Computed values

formula & system & functional & remark & result \\
\hline
reaction Ti(CH3CH(CH3)O)3* → Ti(CH3CH(CH3)O)2* + CH3CH(CH3)O* on N/Ti-terminated TiN(100) & - & optB88-vdW//rev-vdW-DF2 & this method puts whole depositions too far uphill & ΔE_r (each adsorbed species calculated separately) 0.82 eV \\
amorphous Si3N4 with 4.3 NH2 and 4.3 NH per nm², carrying the product of Mo(C6H6)2 → Mo(C6H6)* + C6H6 & reaction Mo(C6H6)* + H2 → MoH(C6H6·H)*, lateral cell area: 1.16 nm² & HSE06-D3(BJ)//r2SCAN+rVV10 & not checked against measurements; its edge-sharing tetrahedra may be unusually reactive; its electronic state is in doubt; one patch of a glass that a learned potential made; the precursor's own reaction is doubtful; the slab has a lower form & reaction energy from the separated reactants to the adsorbed products, with the surface annealed 0.02 eV \\
splitting of chemisorbed SiHF into adsorbed SiF and a hydrogen adatom on Si-terminated NiSi2(111) & - & rev-vdW-DF2 & not checked against measurements & ΔE_r (each adsorbed species calculated separately) 0.08 eV \\
surface step MoO2(C2H5)Br* + H* → MoO2Br* + C2H6* on the (110) face of molybdenum & - & r2SCAN+rVV10//rev-vdW-DF2 & this method puts whole depositions too far uphill & ΔE_r (each adsorbed species calculated separately) 0.67 eV \\
OH-terminated amorphous HfO2 (6.7 OH nm⁻²) & reaction O-H* + Hf(NMe2)4 → O-Hf(NMe2)3* + HNMe2 (Hf(NMe2)4 = tetrakis(dimethylamido)hafnium) at a full inhibitor layer of benzenethiol (bound by PhSH + OH* → C6H5S* + H2O; 4.2 per nm²), less one molecule per cell,, lateral cell area: 1.19 nm² & ωB97M-V//r2SCAN+rVV10 & not checked against measurements; a surface atom is drawn up, over an unknown barrier; one patch of a glass that a learned potential made; the separated products may be too high & net reaction energy with reactants and products at infinite separation 0.11 eV \\
dissociation step AlH(N(CH3)3)(ad) → AlH(ad) + N(CH3)3(ad) on the Ru(0001) slab & - & r2SCAN+rVV10//rev-vdW-DF2 & this method puts whole depositions too far uphill & ΔE_r (each adsorbed species calculated separately) 0.47 eV \\
m-ZrO2(-111) surface hydroxylated with 4.5 bridge-bonded OH per nm² & reaction O-H* + O-Hf(NEtMe)3* → (O)2Hf(NEtMe)2* + HNEtMe (later ligand exchange; following O-H* + Hf(NEtMe)4 → O-Hf(NEtMe)3* + HNEtMe; the grafted Hf is bonded to two O of the surface), 1.33 nm² slab cell & ωB97M-V//r2SCAN+rVV10 & not checked against measurements & reaction energy to separated products at the most favourable site found 1.06 eV; energy change of reaction up to the adsorbed products 1.00 eV \\
reaction cyclo[CCHCHCHCHCHCHCH]* → CHCHCHCHCCHCHCH* on Al-terminated θ-CuAl2(001) & - & optB88-vdW//rev-vdW-DF2 & not checked against measurements & ΔE_r (each adsorbed species calculated separately) -0.24 eV \\
Si(110), with one H on each top Si atom & etch step (*Si)SiCl3 + HCl(g) → *SiH + SiCl4(g) (HCl breaking the last Si-Si back bond; once the site has reacted with 2 HCl), 1.25 nm² cell & HSE06-D3(BJ)//r2SCAN+rVV10 & not checked against measurements; may include the relief of strain in an etched pit & reaction energy ΔE_r (free reactants → free products) -2.77 eV \\
otherwise clean Si(001)-2×1, with one P atom in the nearest like top site that isn't bonded to the site & reaction SiH2Cl* → SiH2* + Cl* (decomposition of an adsorbed fragment; the group's Cl moves to a surface Si atom that is three or more bonds from its site, and its Si atom bonds to a surface Si atom that is two bonds from its site) at the two atoms of one dimer (Si-SiH2Cl and Si-Cl), 2.36 nm² cell & rev-vdW-DF2//r2SCAN+rVV10 & not checked against measurements & reaction energy to the product, at the best site found -0.82 eV \\
CH3N(CH)CH(a) → CH3NCH(a) + CH(a), IrAl(110), Al/Ir termination & - & rev-vdW-DF2 & not checked against measurements & ΔE_r (each adsorbed species calculated separately) 0.40 eV \\
surface dissociation step CH3C(CH2)NC(CH3)N* + * → CH3C(CH)NC(CH3)N* + H* on Al/Ni-terminated NiAl(110) & - & r2SCAN+rVV10//rev-vdW-DF2 & not checked against measurements & ΔE_r (each adsorbed species calculated separately) -0.24 eV \\